Calculated properties

According to r²SCAN with independent particles and r²SCAN's gap, at long wavelengths, ordered SrZr$_{0.5}$Ti$_{0.5}$B$_2$O$_6$ [No. 2] (gap: own, wavelength: 589, thickness: 500) has a long-wave refractive index by independent particles of 1.90 and a long-wave birefringence by independent particles of 0.108. At the r2SCAN level, Ni$_2$GaAl$_2$ [No. 164] shows a bulk modulus of 146 GPa. According to r2SCAN, CsNbO$_2$F$_2$ [No. 7] has an electronic permittivity of 3.32, a lowest optical vibration at Γ of 51 cm⁻¹, a highest vibration at Γ, with the longitudinal shift of 890 cm⁻¹ and a mean frequency of the polar vibrations of 126 cm⁻¹. According to r2SCAN, Ir$_2$Pt$_6$BeSi$_3$ [No. 160] has a formation energy of -0.72 eV/atom. At the r²SCAN+U level, Sr$_6$YFe(BO$_3$)$_6$ [No. 148] (remark: without scattering by spins) shows a lattice thermal conductivity along a at 300 K by the Boltzmann equation in r2SCAN+U of 1.85 W/(m K), a lattice thermal conductivity along b at 300 K by the Boltzmann equation in r2SCAN+U of 1.85 W/(m K), a lattice thermal conductivity along c at 300 K by the Boltzmann equation in r2SCAN+U of 2.12 W/(m K), a lattice thermal conductivity in its best direction at 300 K by the Boltzmann equation in r2SCAN+U of 2.12 W/(m K) and a mean lattice thermal conductivity with one isotope of each element at 300 K by the Boltzmann equation in r2SCAN+U of 1.95 W/(m K). According to HSE06, AgTaO$_3$ [No. 148] has a net magnetic moment of 0.00 μB/atom. At the r²SCAN+U with independent particles and r²SCAN+U's gap, at long wavelengths level, NbMoO$_4$ [No. 13] shows a long-wave birefringence by independent particles of 0.080 and a long-wave refractive index by independent particles of 2.48. At the HSE06 level, Lu$_4$HfGe$_2$O$_{12}$ [No. 59] shows a volume of 11.7 Å³/atom. According to r2SCAN, rutile WO2 [P42/mnm] has a net magnetic moment of 0.00 μB/atom. According to r²SCAN+U+rVV10, CdNiO$_3$ [No. 148] has a shear modulus of 57 GPa and a Young's modulus of 156 GPa. According to r2SCAN, Pt5InAs [P4/mmm] has a volume of 16.4 Å³/atom. At the r2SCAN level, SiO$_2$ [No. 217] shows a hydrostatic piezoelectric coefficient of 0.0 pC/N, a largest piezoelectric shear coefficient of 4.9 pC/N and a largest coupling of a shear thickness vibration of 1.7 %. According to r²SCAN+U, Ag2BiNi2(AsO4)3 [I41/acd] (remark: the magnetic order is undecided) has a largest atomic moment of 1.73 μB, a magnetisation of 0.19 T and a lead of parallel spins over the best other order of 0.0 meV per magnetic atom. As measured, Bi2S3 (Pnma) has a formation enthalpy of -143.1 kJ/mol (orthorhombic, 298 K). According to HSE06+D3, Bi$_2$S$_3$ [No. 62] has a formation energy of -0.43 eV/atom. According to r²SCAN+rVV10, Ag$_2$SnCl$_6$ [No. 162] has a density of 4.27 g/cm³, an energy above competing phases of 23 meV/atom and a cohesive energy of 2.92 eV/atom. According to r2SCAN, TiOF [Pmn21] (remark: the magnetic order is undecided) has a largest atomic moment of 0.67 μB, a magnetisation of 0.34 T and a lead of parallel spins over the best other order of 1 meV per magnetic atom. According to r2SCAN, a (11$\bar{2}$0)-oriented Ca$_3$Mg$_6$Ge$_2$Si$_3$ surface [No. 176] (remark: may be polar) has a surface energy of 0.97 J/m2. At the HSE06 level, Sr$_3$Cd$_3$Sb$_4$ [No. 220] shows a calculated least direct gap of 1.13 eV. According to r2SCAN, BaZrSe$_3$ [No. 173] has a bulk modulus of 21 GPa. At the r2SCAN level, a (001)-oriented NiF$_2$ surface [No. 60] shows a surface energy of 0.86 J/m2. According to PBEsol, NbVTcRu [No. 216] has a net magnetic moment of 0.00 μB/atom. At the r²SCAN+U level, Ca$_2$AgNi$_2$V$_3$O$_{12}$ [No. 142] shows a shear modulus of 52 GPa and a Young's modulus of 136 GPa. According to LDA, Cu$_3$In [No. 139] has a shear modulus of 36 GPa and a Young's modulus of 99 GPa. According to r²SCAN+rVV10, NdAsSe [No. 62] has a density of 6.84 g/cm³, an energy above competing phases of -85 meV/atom and a states at Fermi level of 0.00 per eV per atom. In the lab, BaB4O7 (monoclinic, P21/c) shows a density of 3.57 g/cm³ (single crystal). At the r2SCAN level, BaB$_4$O$_7$ [No. 31] shows a density of 4.56 g/cm³, an energy above competing phases of -12 meV/atom and a cohesive energy of 6.70 eV/atom. According to strained cells' levels (r²SCAN, without spin-orbit coupling), Sr$_3$LaBi$_3$ [No. 5] has an electrons' deformation potential of 2.0 eV. According to r2SCAN, fluorite-type PtAl$_2$ has a resistivity at 300 K of a square wire 8 nm wide in r2SCAN of 17.1 μΩ cm. At the r²SCAN+rVV10 level, Mg$_2$CdTe$_3$ [No. 156] shows a volume of 33.8 Å³/atom. At the HSE06 with independent particles, at long wavelengths level, CsKrF3 [Cmmm] (wavelength: 193) shows a long-wave refractive index by independent particles on HSE06's bands of 1.62 and a long-wave birefringence by independent particles on HSE06's bands of 0.468. At the r²SCAN+rVV10 level, Mg2ScAsSe2 [P3m1] shows a net magnetic moment of 0.00 μB/atom. According to Boltzmann transport with scattering in proportion to the density of states (r²SCAN's bands fitted to HSE06's, with spin-orbit coupling), Cu₂HgSnTe₄ [I4̄2m, No. 121] (temperature: 300, bands: hse06, doping: 20) has a Seebeck coefficient with 10²⁰ electrons per cm³ at 300 K, with scattering in proportion to the density of states of -13 μV/K and a Seebeck coefficient with 10²⁰ holes per cm³ at 300 K, with scattering in proportion to the density of states of 46 μV/K. As measured, CuNiO2 (phase not stated) has a band gap of 2.4 eV (sol-gel film on p-Si). According to HSEsol, CuNiO$_2$ [No. 141] has a calculated band gap of 2.34 eV.